{"compound": "HfZrSn2Se8", "space_group": "C2", "method": "r2SCAN+rVV10", "remark": "doubtful: it includes the strain energy of another functional's geometry", "enthalpy of mixing ΔH_mix from the I-4 end members ZrSnSe4 and HfSnSe4 [meV per atom]": 0.011}
{"compound": "ClIn", "space_group": "Cmcm", "system": "(100)-oriented surface, 8.6 Å thin film", "method": "LDA", "conduction band minimum below the vacuum level [eV]": 3.8}
{"compound": "Ca2Ge2Se3Te3", "space_group": "Cm", "method": "PW91", "remark": "doubtful: it includes the strain energy of another functional's geometry", "formation energy [eV per atom]": -0.7}
{"compound": "Ge6VW2", "space_group": "C2/m", "method": "PBEsol", "mean atomic volume [Å³ per atom]": 15}
{"compound": "Hf3ZrC2Si2", "space_group": "Pm", "method": "r2SCAN+D3(BJ)", "remark": "doubtful: it includes the strain energy of another functional's geometry", "formation energy [eV per atom]": -0.5}
{"compound": "TiP-type HfP", "space_group": "P63/mmc", "system": "C substituting for P (site 2 of 2), 1 in 16", "method": "PBEsol", "substitution energy E_sub [eV]": 1.0}
{"compound": "MgScGaO4", "space_group": "R3m", "method": "HSE06", "computed widest band gap in the vicinity of the Fermi level [eV]": 4.970, "computed occupied-unoccupied gap [eV]": 4.970}
{"compound": "CrFeO3", "space_group": "R-3", "system": "Va_Fe⁰, vs. pure elements, 40 atoms/cell", "method": "PBEsol", "defect formation energy [eV]": 1.6}
{"compound": "Nowotny–Juza LiNZn", "system": "(110)-oriented surface, 7.0 Å thin film", "method": "PBE", "conduction band minimum below the vacuum level [eV]": 2.4}
{"compound": "S4Se3Sn4Te", "system": "atomically thin sheet", "method": "PBEsol", "remark": "doubtful", "E_vac − E_VBM [eV]": 5.9}
{"compound": "HfS4Se2Sn2", "system": "atomically thin sheet", "method": "GLLB-SC", "computed widest band gap in the vicinity of the Fermi level [eV]": 1.520, "computed occupied-unoccupied gap [eV]": 1.520}
{"compound": "GeSn", "space_group": "P6_3/mmc", "system": "(10-10)-oriented surface, 10.0 Å thin film", "method": "PBEsol", "remark": "doubtful", "electronic DOS in a window of about ±0.2 eV centered on the Fermi energy [states/eV per atom]": 0.428}
{"compound": "Ge2Si3", "space_group": "C2/m", "method": "PBEsol", "computed bandgap energy [eV]": 0.4}
{"compound": "Al3As4In", "space_group": "Amm2", "method": "GFN1-xTB (tight binding)", "mean atomic volume [Å³ per atom]": 22}
{"compound": "C3Ta2V", "space_group": "P-3m1", "method": "MACE-MPA-0 (machine-learned potential)", "remark": "without LO-TO splitting", "ω_max(Γ) [cm^-1]": 634}
{"compound": "B16LaLu2Y", "space_group": "Pm", "method": "LDA", "remark": "doubtful: it includes the strain energy of another functional's geometry", "formation energy [eV per atom]": -0.6}